formula & symmetry & case & functional & remark & result \\
\hline
Ir2Pd3RuZn6 & #65 & - & PET-MAD-S 1.6 (machine-learned potential) & - & volume 13.7 Å³ per atom \\
Br4Fr2IP & #107 & - & r2SCAN+D3(BJ)-ATM & - & energy of formation -1.31 eV per atom \\
As2CuIn3S2 & #115 & - & SevenNet-l3i5 (machine-learned potential) & without LO-TO splitting & top optical phonon 267 cm⁻¹ \\
AlIr2SiSr2 & #99 & -3% biaxial strain in the (001) plane & MACE-MPA-0 (machine-learned potential) & - & volume 23.7 Å³ per atom \\